Simulation summary

Task: estimate the DFT-HSE06 result for ScGa<sub>2</sub>AlO<sub>6</sub> (R-3, No. 148).
Answer: calculated E<sub>g</sub> 5.7 eV

Task: estimate the DFT-HSE06 result for Co<sub>5</sub>In (P-62m, No. 189).
Answer: calculated E<sub>g</sub> 0.0 eV

Q: What does DD-r2SCANH give for Mg<sub>2</sub>SnS<sub>3</sub>O (Cm, No. 8) (+5.4% shear, axes [001] and [010])?
A: The calculated E<sub>g</sub> is 2.0 eV.

Task: estimate the MVS result for BaCrF<sub>6</sub> (R-3m, No. 166) ((0001)-plane biaxial strain: -1%).
Answer: calculated E<sub>g</sub> 0.0 eV